DFT results

formula & symmetry & theory & formation energy per atom [eV atom⁻¹] \\
\hline
Ga$_2$Al$_4$S$_9$ & No. 9 & r²SCAN & -1.10 \\
Sc$_9$Al$_3$O$_2$ & No. 164 & r²SCAN & -1.18 \\